DFT results

Crystal; Case; Method; Remark; Result
Al2O3/Ga-terminated GaAs(001); "As atom (bonded to 4 Ga at 2.46 to 2.54 Å; 1.7 Å into the GaAs from the interface) in a stack"; r2SCAN ΔSCF on HSE06 geometries; "atoms' shifts narrowly missed their lab check; one small model of the interface"; ΔBE(As 3d) vs. the GaAs interior mean 0.05 eV
amorphous InGaZnO_x (In/Ga/Zn molar ratio 1/3/6); "O atom (bonded to 1 In, 1 Ga and 2 Zn; 3.09 Å from the defect) at an O vacancy (charge +2; the missing O was bonded to 1 In and 2 Zn; nearest metals In at 2.3 Å, Zn at 2.6 Å, Zn at 2.9 Å, Zn at 2.9 Å and Zn at 3.1 Å)"; HSE06 on r2SCAN geometries; "such values missed their lab check; a learned potential made the glass"; nuclear quadrupole coupling constant C_Q of ¹⁷O -3.25 MHz